First-principles data

hybrid DFT (HSE06) run on H_i defect in amorphous In-Ga-Mg oxide, cation ratio In:Ga:Mg = 1:1:1, E_F = E_C, 18 sampled sites capable of trapping electrons (remark: a learned potential made the glass; not checked against measurements) finished: fraction of sites with thermodynamically stable charge state +1 = 89 %, fraction of sites with thermodynamically stable charge state -1 = 11 %
harmonic transition-state theory on RPBE//rev-vdW-DF2 run on H₂O₂* → 2 OH* step on Mo(110) bearing an adlayer of 12.5 CO/nm², supercell area of 1.12 nm² (remark: any barrier to entering the layer is left out; no saddle was found on the path) finished: log10 γ (reaction probability per gas-phase collision with the surface, no blocking by the layer, 300 °C) = -13.6
TASK on r2SCAN geometries run on InAlP₂ in the P-4m2 structure with 3.12% substitution of Al by Zn (3.4×10²⁰ cm⁻³), atomically ordered alloy, neutral dopants on a regular lattice, r2SCAN cell of the dopant-free crystal, SOC off (remark: the same calculation in HSE06 missed its lab check) finished: hole optical effective mass = 0.589 m0, unscreened free-carrier plasma energy = 0.893 eV
harmonic transition-state theory on optB88-vdW//rev-vdW-DF2 run on the reaction H2* → 2 H* on Ir(111) precovered with 7.8 Cl per nm², 1.03 nm² cell (remark: the same calculation in rev-vdW-DF2 missed its lab check on clean surfaces' barriers; the search may have missed a lower arrangement of the layer; no saddle was found on the path) finished: 200 °C forward rate constant, log10(k/s⁻¹) = 11.4, 300 °C forward rate constant, log10(k/s⁻¹) = 11.8, 400 °C forward rate constant, log10(k/s⁻¹) = 12.0, log10 of the backward rate constant in site⁻¹ s⁻¹ at 300 °C and unit coverages = 10.4, log10 γ (reaction probability per gas-phase collision with the surface, no blocking by the layer, 300 °C) = -2.5
r2SCAN+rVV10 run on polar orthorhombic (Pca21) ZrO₂ with N on 1.56% of the anion sites and Cl on 1.56% of the anion sites, stress-free Zr₃₂O₆₂NCl supercell, uniform polarization switching with interchange of the polar and nonpolar layers finished: mean distance moved by the anions relative to the cations = 0.540 Å, mean effective charge of an anion over its switching displacement = -1.95 e
rev-vdW-DF2 run on dissociation of adsorbed CH₃CH₂I into adsorbed C₂H₅ and I on Rh(111) at an EtCp precoverage of 1.9 nm⁻², supercell area of 1.57 nm² (remark: not checked against measurements) finished: reaction energy for separately adsorbed reactants and products = -1.22 eV
r2SCAN+rVV10 run on polar Pca2_1 Hf₀.₅Zr₀.₅O₂(001) slab between the (110) faces of two molybdenum electrodes shorted together, 8 cation planes thick, ordered alloy, bcc Mo strained to fit the film, single domain, polarization counted from cubic fluorite, with Sn in place of all the outermost cations at its top interface, polarized toward the top interface, planes counted from the interface that the polarization points away from (remark: not checked against measurements; an interface reacted) finished: DOS at the Fermi level in cation layer 7 = 0.015 per eV per cation, DOS at the Fermi level in cation layer 8 = 0.13 per eV per cation
DFT (r2SCAN) run on an NbOI2-type monolayer of TaOClBr (Cl above, Br below), in a form with no polar shift, on its own relaxed lattice (remark: not checked against measurements; it has no polar well) finished: energy referenced to the polar configuration = 0.02 meV per 8-atom cell
rev-vdW-DF2 run on reaction Al(N(CH3)2)* → Al* + N(CH3)2* on Al/Cu-terminated θ-CuAl2(101) (remark: this method missed its lab check) finished: activation energy (E_a) relative to the adsorbed reactant state = 0.53 eV
r2SCAN ΔSCF run on monoclinic hafnia, F atom occupying an O lattice site paired with an Y atom occupying a Hf lattice site, charge 0, on the O site with 3 Hf at 2.04 to 2.14 Å, atom: F with 2 Hf at 2.11 to 2.24 Å, 1 Y at 2.24 Å and 3 O at 2.48 to 2.72 Å, part of the defect (remark: such values missed their lab check, which had only other elements) finished: F 1s binding energy minus that of fluorine substituting for oxygen in charge state +1 = -0.31 eV, F 1s initial-state CLS vs. F_O (q = +1) = -0.38 eV, final-state contribution to the F 1s core-level shift relative to F on the O site in charge state +1 = 0.07 eV
DD-PBE0 on HSE06 geometries run on Si2N2O [Cmc21], B on Si's site next to N on O's site, charge 0, spin 1, about C1 symmetry, nucleus: B with 4 N at 1.55 to 1.59 Å, part of the defect, 1.59 Å from the atom with the most spin finished: isotropic hyperfine parameter a for ¹¹B = -16.0 MHz, ¹¹B anisotropic hyperfine constant b (A∥ = a + 2b) = 2.48 MHz, nuclear quadrupole coupling constant of ¹¹B = 1.04 MHz, atomic spin population (Voronoi partitioning) = -0.026 electrons
r2SCAN ΔSCF on HSE06 geometries run on (001)Si/SiO₂ structure (model no. 3), O atom (bonded to 2 Si at 1.62 to 1.64 Å with an angle of 146°; 4.3 Å from the defect's centre; 0.5 Å into the amorphous SiO2 from the interface) at a Si vacancy with added 2 H (charge -1; spin moment 1 μB; 3.4 Å into the Si from the interface) in a stack (remark: atoms' shifts narrowly missed their lab check; one small model of the interface; the mean of any spin-split line) finished: O 1s binding energy shift with respect to the same atom without the defect = -0.33 eV